First-principles data

Crystal  Space group  System  Method  Remark  Formation energy [eV/atom]  experiment
HfMoCN  P3m1  -  PET-OMAD-S (machine-learned potential)  -  -0.73  -
α-quartz SiO2  P3121  -  DFT-LDA  -  -3.16  formation enthalpy = -910.94 kJ/mol (alpha quartz)
LiBaBi  P63/mmc  -  PET-OMAD-S (machine-learned potential)  -  -0.87  -
Ti2NbRu3  P4/mmm  -  GGA-PBE  -  -0.55  -
AlB2-type YB2  -  -  r²SCAN  -  -0.64  -
Ti4Mo2CN  P-3m1  -  rSCAN  doubtful: it includes the strain energy of another functional's geometry  -0.70  -
antiperovskite La3AlN  -  -  MACE-MPA-0 (machine-learned potential)  -  -0.79  -
ordered RbBr0.75Cl0.25  Pm-3m  -  GGA-PBEsol  -  -1.88  -
ZnPt  Pm-3m  -  GGA-PBE  -  -0.50  -
TaRuRhAl  P4mm  -  r2SCAN+rVV10  doubtful: it includes the strain energy of another functional's geometry  -0.72  -
LiGaSe2  I-42d  -  GGA-PBEsol  -  -0.88  -
CaMg2SbAs  P3m1  1/1 SL  PET-OMAD-S (machine-learned potential)  -  -0.82  -
TaAlN2  P3m1  -  MACE-MPA-0 (machine-learned potential)  -  -0.98  -
IrCuAl  F-43m  -  PET-OMAD-S (machine-learned potential)  -  0.03  -
ordered Zr0.75Ti0.25N  Pm-3m  -  r²SCAN  -  -1.89  -
ZrPtGe  F-43m  -  DFT-LDA  -  -1.05  -
VMoC  I-4m2  -  GGA-PBE  -  -0.24  -
cristobalite-like BPO4  -  -  MACE-MPA-0 (machine-learned potential)  -  -2.48  -
ordered HgTe0.75S0.25  P-43m  -  PET-OMAD-S (machine-learned potential)  -  -0.13  -
SnAl2C2  P-3m1  -  r²SCAN  -  0.34  -
AgCuSn2  P-3m1  -  r²SCAN  -  0.05  -
B3N2P  Imm2  -  PET-OMAD-S (machine-learned potential)  -  -0.63  -
Cu2MoRu  P4/mmm  -  r²SCAN  -  0.29  -
NiAgCu2  P4/mmm  -  DFT-LDA  -  0.12  -
NaO4Re  I4_1/a  -  GGA-PBEsol  -  -1.85  formation enthalpy = -1042 kJ/mol (298.15 K)
Sc2InN3  P-3m1  -  SCAN  doubtful: it includes the strain energy of another functional's geometry  -1.41  -
Nb2AlC MAX phase  P6_3/mmc  -  r²SCAN  -  -0.63  -
B20 PtAl  P213  -  PET-OMAD-S (machine-learned potential)  -  -1.04  formation enthalpy = -1.04 eV/atom (298 K)
Hg3PbF8  Pm-3m  -  DFT-LDA  -  -1.86  -
rocksalt SrO  Fm-3m  -  SCAN  -  -3.05  formation enthalpy = -589.1 kJ/mol (298 K)
Zr2CN  R-3m  -  PET-OMat-S (machine-learned potential)  -  -1.42  -
AuAg2In  P3m1  -  r²SCAN  -  0.00  -